Crystal & Space group & Case & Theory & Result \\
\hline
ordered CuTe$_{0.5}$S$_{0.5}$ & P2$_{1}$ & - & SOGGA & density of states within about 0.4 eV of the Fermi energy 0.261 states/eV per atom \\
Ga3Al2P4Sb & Cm & (010) surface, 7.9 Å film & PET-MAD-S 1.6 (machine-learned potential) & γ$_{surf}$ 0.80 J/m^2 \\